First-principles data

Within DFT (r2SCAN), Ti3TaIr2 (P4/mmm) is found to have a real part of the relative permittivity at 633 nm of 0.78 and an ε2 at 633 nm of 21.
V5Mo4Pd (P4/mmm) was studied in DFT (r2SCAN), where its real part of the relative permittivity at 633 nm equals -6.3 and its ε2 at 633 nm equals 27.
the Ca-Ni-In compound Ca3Ni7In2 (R-3m) was studied in DFT (r2SCAN), where its real part of the relative permittivity at 633 nm equals -6.3 and its ε2 at 633 nm equals 14.
TiCuZn (P4/nmm) was studied in DFT (r2SCAN), where its real part of the relative permittivity at 633 nm equals -6.7 and its ε2 at 633 nm equals 32.